DFT results

[r2SCAN] cubic gallium monoarsenide, As vacancy paired with a Si substitutional on As (V_{As}–Si_{As}), charge 0, C1 symmetry: mean bond length d_Si–Ga from the defect Si to its 4 nearest Ga atoms (64-atom host supercell, 1×1×1 k-mesh) = 2.376 Å, net integrated spin magnetization = 0 μB